Calculated properties

rMS-RPBEl predicts that Ti2AlN (P63/mmc) has a density of states N(E) averaged over approximately EF ± 0.4 eV of 0.420 states/eV per atom. HSE12s predicts that YCuMnGe₂ (I4̄m2) has a density of states N(E) averaged over approximately EF ± 0.4 eV of 0.281 states/eV per atom, a degree of spin polarisation around EF of -38.97 % and a highest spin magnetic moment among all atomic sites of 4.206 Bohr magnetons.